| Formula | Case | Theory | Remark | Result |
|---|---|---|---|---|
| aqueous speciation reaction [MoO(OH)3(H2O)] + NH2OH = [MoO(NH2OH)(OH)3] + H2O | ligand, in any protonation state: hydroxylamine | r2SCAN-D4/SMD//B3LYP-D4 with no outer waters | not checked against measurements, and ωB97M-V/SMD's mean absolute error on binding constants is 8.1 log units | log10 equilibrium constant (25 °C) 7.4 |
| amorphous InGaZnO4 (a-InGaZnO4) | Zn atom (bonded to 5 O; 3.22 Å from the defect) at an O vacancy holding one H (charge +1; as H on metal; the missing O was bonded to 2 Ga and 1 Zn; nearest metals Ga at 1.8 Å, Zn at 2.0 Å, Ga at 2.8 Å, Zn at 3.2 Å and In at 3.3 Å) | LAK on r2SCAN geometries | such values missed their lab check; a learned potential made the glass | zinc-67 quadrupolar coupling C_Q -22.6 MHz |
| gaseous SnCl2(NMe2)⁺ | singlet, cation of: dichloro(dimethylamido)tin | ωB97X-D3(BJ) | - | zero-point energy EZP 2.328 eV |
| amorphous SiO2 with 4.1 OH per nm² | C atom (in C11H24N3Zr; bonded to 3 H and N; C-N 1.47 Å; one of 4 alike) of reacted ZrCp(NMe2)3 (turned into C11H24N3Zr (with H from the slab, on O)), coverage 0.69 per nm² | r2SCAN ΔSCF on r2SCAN+rVV10 geometries | its lab check passed, but had no case like this; one small patch, and a learned potential made the glass; the surface is metastable, as it has a lower form; other products may be lower | C 1s XPS peak position on a binding-energy scale zeroed at the adsorbate-free surface's vacuum level and calibrated with one measured line 290.77 eV |
| PF3⁺ + Ni + 2e⁻ fragmentation channel of gas-phase Ni(PF3) under electron ionization | - | PBE0-D3(BJ)//ωB97X-D3(BJ) | not checked against measurements; the double hybrid and the other functionals disagree | Eth (thermochemical, 0 K) 12.28 eV |
| non-crystalline In-Ga oxide of metal composition In:Ga = 2:1 | O atom (bonded to 4 In; 3.78 Å from the defect) at interstitial H (charge -1; as H on metal; nearest metals In at 1.9 Å, In at 1.9 Å, In at 2.8 Å, In at 3.0 Å and In at 3.3 Å) | r2SCAN | not checked against measurements; a learned potential made the glass; usually not the lowest form at this charge; includes a lasting rearrangement of the glass; without the cell's charged background, about 0.2 eV higher per unit of positive charge; with the core hole its sign may differ | O 1s binding energy shift in the initial-state approximation, relative to the O mean in the pristine film 0.08 eV; initial-state oxygen 1s core-electron binding energy minus that of the same atom without the defect -0.02 eV |
| gaseous NbOCl3 | name: trichlorooxoniobium | ωB97M-V//ωB97X-D3(BJ) | - | contribution of chlorine 3p atomic orbitals to the molecular orbital that loses an electron on vertical ionization 69 %; contribution of oxygen 2p atomic orbitals to the molecular orbital that loses an electron on vertical ionization 29 %; RMS radius of the vertically ionized orbital 2.0 Å |
| the reaction CH2CHCHCH2* → CH2CHCHCH* + H* on Ru(0001) | - | optB88-vdW//rev-vdW-DF2 | not checked against measurements | reaction energy for separately adsorbed reactants and products -0.27 eV |
| stepped Ir(211) with one Ir atom at a depth of 4.6 Å replaced by Br | - | rev-vdW-DF2 | this method missed its lab check on pure metals | Br-for-Ir substitutional energy with μ(Br) = E(HBr, gas) − ½E(H2, gas) and μ(Ir) = E(solid Ir) per atom 4.73 eV |
| methylated silica glass (SiCOH) with three Si atoms for every two methyl groups (simulation cell Si27C18O45H54) | reaction Si-O + HF → Si-F + H-O of one molecule with one Si-O bond, scission of a representative 1.63 Å bond, with 3 O and 1 C around the attacked silicon and 2 Si subtending 145° at the leaving oxygen | transition-state theory on r2SCAN+rVV10 | not checked against measurements; the glass is a bond-switching model; may be several orders of magnitude too high; no tunnelling or back reaction | log10(k/s⁻¹) at 25 °C, with the molecule already next to the bond -10.0; decadic logarithm of the rate in s⁻¹, normalised per bond, with the dissolved molecules in equilibrium with 1 bar of gas at 25 °C -10.5 |
| gas-phase dissociation Pd(hfac)⁻ → Pd⁻ + hfac | hfac: hexafluoroacetylacetonato | ωB97M-V//ωB97X-D3(BJ) | not checked against measurements | D(0 K) 4.38 eV |
| wurtzite CoO(0001) with 5.7 bridging OH per nm² (a model of cobalt's native oxide) versus amorphous SiO2 with 4.1 OH per nm² | initial uptake of tetrakis(dimethylamido)molybdenum with no inhibitor, 10 Pa precursor partial pressure | transition-state theory on rev-vdW-DF2//r2SCAN+rVV10 (no better than guessing on published processes) | this method missed its lab check on sticking probabilities; first steps on ideal surfaces, not a film's selectivity; one patch of a glass that a learned potential made; the slab has a lower form; this approach missed its lab check on selectivity; this method nearly closes the oxide's gap; uptake on SiO2 may be too high | log₁₀ of the uptake selectivity ratio, oxidized Co over SiO2, at 150 °C 0.0; log₁₀ of the uptake selectivity ratio, oxidized Co over SiO2, at 250 °C 0.0; log₁₀ of the uptake selectivity ratio, oxidized Co over SiO2, at 350 °C -0.3 |